DFT results

| Compound | System | Functional | Remark | Ground-state spin multiplicity |
|---|---|---|---|---|
| gaseous Cr(CO)4(N2)⁺ | cation of: tetracarbonyl(dinitrogen)chromium | ωB97M-V//ωB97X-D3(BJ) | a ground state's spin is unsure | 4 |